Calculated properties

With PBEsol, we obtain for tetragonal TiTe3 [P4/mmm] ((110) biaxial strain, ε = -2%) a density of states within about 0.2 eV of the Fermi level of 0.931 states/eV per atom, a mean Fermi velocity of 4.407 10⁵ m/s, a spin polarisation near the Fermi level of 57.01 %, a largest spin moment on one atom of 1.487 μB, an energy relative to the unstrained cell of 10.20 meV/atom and a mean in-plane stress, positive in tension of -2.962 GPa. Calculations on C6H4S4 [P-1] (at 4 GPa) with HSE06+D3(BJ) yield a calculated smallest direct gap of 2.202 eV. With PBEsol, we obtain for orthorhombic ordered In0.625Ga0.375As [Pmm2] (ordered Pmm2 structure with 54% unlike-atom pairs) a formation energy of -0.22 eV/atom. Calculations on CoGe2 [C2/m] with PET-OMat-S (machine-learned potential) yield a formation energy of -0.13 eV/atom.